Calculated properties

polar orthorhombic (Pca21) ZrO2 with Mg on 3.12% of the cation sites and compensating vacancies on 1.56% of the O sites ((001) layer strained biaxially by -2%, random alloy modelled by a single Zr31MgO63 SQS, no domain walls, long axis as 1 and polarization direction as 3, fluorite taken as the nonpolar reference) was studied in r2SCAN+rVV10, where its clamped-ion elastic modulus C33 equals 434 GPa.
the gas-phase dissociative ionization e⁻ + HfCp2Cl2 → HfCp2Cl⁺ + Cl + 2 e⁻ was studied in PBE0-D3(BJ)//ωB97X-D3(BJ) (remark: not checked against measurements), where its thermodynamic threshold (T = 0 K) equals 10.48 eV.
CH3O* decomposition to CH3* + O* over Mo/N-terminated β-Mo2N(001) was studied in harmonic transition-state theory on r2SCAN+rVV10//rev-vdW-DF2 (remark: the same calculation in rev-vdW-DF2 missed its lab check on barriers), where its log10 of the forward rate constant in s⁻¹ at 200 °C equals -2.6, its log10 of the forward rate constant in s⁻¹ at 300 °C equals 0.1, its log10 of the forward rate constant in s⁻¹ at 400 °C equals 2.0 and its log10 of the reverse rate coefficient in s⁻¹ per surface site at 300 °C, for unit coverages of the reacting species equals -6.3.
the dissociation step *Co(CO)3 → *Co(CO)2 + *CO on the (110) facet of CoAl terminated by both Al and Co was studied in r2SCAN+rVV10//rev-vdW-DF2 (remark: this method puts whole depositions too far uphill; the energy of spin polarization is rev-vdW-DF2's; the slab's lower magnetic state isn't used), where its reaction energy with each species adsorbed separately equals -0.85 eV.
A Ga atom (with a share of the trapped electrons; neighbours O at 1.88, 1.96 and 2.02 Å; nearest metal Ga at 2.51 Å; 1.89 Å from the defect) at an O vacancy (charge 0; the missing O was bonded to 3 Ga; nearest metals Ga at 1.2 Å, Ga at 1.9 Å, Ga at 2.5 Å, Ga at 3.3 Å and Ga at 3.4 Å) in Ga2O3 in the amorphous state was studied in r2SCAN meta-GGA (remark: such values missed their lab check; a learned potential made the glass; includes a lasting rearrangement of the glass; the sign means little, as η is near 1), where its C_Q(⁷¹Ga) equals 30.0 MHz and its asymmetry parameter η of the electric field gradient tensor equals 0.97.
Within rev-vdW-DF2, CO2* → CO* + O* over Ru(0001) with a CO precoverage of 5.9 per nm² (slab area 1.02 × 10⁻¹⁴ cm² per cell) (remark: this method missed its lab check on clean surfaces' barriers) is found to have a forward barrier Ea,fwd, referenced to the adsorbed reactant of 0.27 eV, a reverse reaction barrier with respect to separately adsorbed products of 1.53 eV and a ΔEa,app (covered − clean), with gas-phase reference states of 0.13 eV.
interstitial O in amorphous Ga-Zn oxide (Ga:Zn = 1:2) (at a site where it rests at charge 0 as a peroxide ion, with O bonded to Zn at 1.92 Å, Zn at 2.08 Å, and O bonded to Ga at 1.88 Å, Zn at 2.03 Å) was studied in r2SCAN meta-GGA (remark: a learned potential made the glass; not checked against measurements, and a related check on crystals missed; a single hole may be bound too weakly; one site in one model), where its E_CBM - E(0/-) equals 1.24 eV and its E(0/-) - E_VBM equals 0.09 eV.
Within LDA + Kubo-Greenwood on PBEsol geometries, amorphous-phase Cu80Al20 (static configuration from a melt quench) (remark: the same calculation in r2SCAN missed its lab check on glasses; one sample is partly crystalline; a learned potential made the glass) is found to have a zero-temperature resistivity of 35.8 μΩ-cm.
the reaction CH3C(CH2)NC* → CH3C(CH)NC* + H* on Ni/Si-terminated NiSi(111) was studied in rev-vdW-DF2 (remark: this method missed its lab check; the surface itself rearranges; the barrier may be far too high, as the path may not begin at the reactant's lowest pose), where its forward barrier Ea,fwd, referenced to the adsorbed reactant equals 1.44 eV.
the TS geometry for migration of atomic nitrogen into the ZrSi2(021) surface terminated by Si (axes c < a < b, 1.6 N atoms/nm², between its most stable site on the surface and that up to 2.58 Å deep) was studied in rev-vdW-DF2, where its vibrational wavenumber of N in the frozen host (lower of two modes normal to the path) equals 372 1/cm and its ν⊥(N) (higher of two modes perpendicular to the path, fixed host) equals 586 1/cm.
Within scalar-relativistic LDA, the isolated neutral Sn–Ir diatomic system (lowest-energy electronic solution found, vs. two non-interacting atoms) (remark: not checked against measurements) is found to have an interaction potential at an internuclear distance of 0.4 Å of 8377.7 eV, an interaction potential at an internuclear distance of 0.45 Å of 5814.2 eV, an interaction potential at an internuclear distance of 0.5 Å of 4168.4 eV, an interaction potential at an internuclear distance of 0.6 Å of 2295.9 eV, an interaction potential at an internuclear distance of 0.7 Å of 1315.0 eV and an interaction potential at an internuclear distance of 0.8 Å of 772.9 eV.
Within HISS, Nb replacing Hf next to a missing O atom in m-HfO2 (O site with Hf coordination number 4 and average bond distance 2.20 Å, supercell moment 1 μB for charge -2, 2 μB for charge -3, metastable atomic arrangement for charge -3) (remark: from an extrapolated curve; such values missed their lab check) is found to have an E_rel (q = -3, from the q = -2 geometry) of 0.79 eV and a Huang–Rhys factor S for relaxation in charge state -3 from the geometry of charge state -2 of 22.
Within PBEsol on rescaled r2SCAN geometries, a free-standing 0.73 nm thick (111) film of Mo [Im-3m] (8 atomic layers, with 5.8 N atoms/nm² adsorbed in an ordered layer on the top face, 300 K, current along [1-21]) (remark: not checked against measurements) is found to have a ballistic Landauer conductance per unit width at μ − EF = -0.2 eV of 6.20 G₀/nm, a ballistic Landauer conductance per unit width at μ − EF = -0.1 eV of 6.10 G₀/nm, a ballistic Landauer conductance per unit width at μ − EF = +0.1 eV of 3.73 G₀/nm and a ballistic Landauer conductance per unit width at μ − EF = +0.2 eV of 5.16 G₀/nm.
Within r2SCAN+rVV10, an anatase-phase TiO2/SiO2 superlattice with (001) interfaces (3 and 1 cation planes in turn, stress-free, space group C2, the ideal anatase cell's axes a ≤ b) (remark: not checked against measurements) is found to have a cell parameter a of 3.612 Å, a cell length b of 3.612 Å, a c-axis lattice constant of 9.678 Å, a V_cell/Z of 31.48 Å3 and a maximum deviation of the cell angles from 90° of 3.0 deg.
heavily doped Si (Fd-3m) with Ge substituting for 0.463% of the host atoms (2.3×10²⁰ cm⁻³) (periodic neutral impurities, r2SCAN lattice of the undoped host, spin-orbit coupling neglected) was studied in TASK on r2SCAN geometries (remark: not checked against measurements; the relaxation didn't fully converge), where its relative conduction band velocity at EF assuming one electron per dopant (doped over undoped, with the dopant-array band-folding correction) equals 1, its retained spectral weight (unfolded conduction band, at the level for 1 electron/dopant) equals 100 %, its Ge character of the conduction band at the Fermi level corresponding to one electron per dopant equals 0.6 % and its percentage contribution of the replaced atom to the undoped conduction band, at the level it would fill to if each dopant gave one electron equals 0.5 %.
Within DD-r2SCAN, As replacing N in β-Si3N4 [#176] (most stable geometry for each charge state) (remark: not checked against measurements) is found to have a lowest principal value of the force dipole tensor at defect charge q = 0 (positive when it dilates the crystal) of 6.4 eV, an intermediate eigenvalue of the elastic dipole tensor in charge state 0 (positive for lattice expansion) of 23.8 eV and a maximum eigenvalue of the elastic dipole tensor Pij for q = 0 (positive = expansive) of 33.2 eV.